First-principles data

α-quartz GeO2 in P3121, B on Ge's site, charge -1, C2 symmetry, local vibrational mode: the 4th highest of 4, mostly of atoms other than the defect's B, in a phonon gap / r2SCAN meta-GGA (remark: its lab check passed, but had no case like this) / harmonic wavenumber 428 cm-1 / harmonic wavenumber (¹⁰B in place of ¹¹B at the defect's B) 429 cm-1
hydroxylated (101) face of α-cristobalite SiO₂ with 4.9 OH nm⁻² present as single silanols, band of the torsion of OH bonded to Si (the higher in wavenumber of 2 such; one mode per cell) at the reacting site after the step Hf-O-H* + InMe3 → Hf-O-InMe2* + CH4 (earlier: HfCl4 binds at O-H and loses Cl as HCl, then H2O replaces the grafted group's Cl with OH, releasing HCl (three times)), 1.6 nm² supercell / r²SCAN+rVV10 (remark: such values missed their lab check in r2SCAN+rVV10; the product may have lower forms) / harmonic wavenumber 921 cm-1
otherwise H-saturated Si(110) surface, band of the antisymmetric B-H stretch of BH2 bonded to two Ge (one mode per cell) at the reacting site after the step B2H6(g) → BH3* + BH3(g) (at two bonded surface atoms (bare Ge and bare Ge)), 1.3 nm² supercell / rev-vdW-DF2 (remark: the product may have lower forms) / harmonic wavenumber 2597 cm-1
magnesia in #225, Hᵢ-Na(Mg), charge 0, Cs symmetry, local vibrational mode: the 3rd highest of 3, a bend or wag of H across its bond to O / HSE06 at r²SCAN's lattice / harmonic wavenumber 920 cm-1
monoclinic gallia, N(O)-Ca(Ga), charge +3, at a 6-fold site of Ga and a 3-fold site of O, C1 symmetry, local vibrational mode: the highest of 2 / r2SCAN meta-GGA (remark: its lab check passed, but had no case like this) / harmonic wavenumber 1080 cm-1 / harmonic wavenumber (¹⁵N in place of ¹⁴N at the defect's N) 1059 cm-1
amorphous InGaZnO₄ surface carrying 6.9 × 10¹⁴ OH/cm², band of the bend of OH bonded to Hf and In (the lower in wavenumber of 2 such; one mode per cell) at the reacting site before the step O-H* + O-HfCl3* → (O)2HfCl2* + HCl (earlier: HfCl4 binds at O-H and loses Cl as HCl), 1.2 nm² supercell / DFT (PBEsol) (remark: such values missed their lab check in r2SCAN+rVV10; one small patch, and a learned potential made the glass) / harmonic wavenumber 961 cm-1
β-phase Si₃N₄ (0001) surface with areal densities of 6.0 OH/nm² and 6.0 NH/nm², gain peak (mostly the bend of NH bonded to two Si) in the infrared difference spectrum (after less before, reacting groups only, field normal to the surface, 20 cm-1 line width) of the step O-H* + HfCl4 → O-HfCl3* + HCl, 1.5 nm² supercell / r²SCAN+rVV10 (remark: such values missed their lab check in r2SCAN+rVV10; the product may have lower forms) / harmonic wavenumber 1190 cm-1
bare Ir(111), band of the scissor of CH2 bonded to C and Ir (mixed with the antisymmetric deformation of CH3 bonded to C; one mode per cell) at the reacting site before the step Et* + H* → C2H6 (earlier: C2H6 dissociates at a bond to H), 1.0 nm² cell / r²SCAN+rVV10 (remark: such values missed their lab check in r2SCAN+rVV10) / harmonic wavenumber 1426 cm-1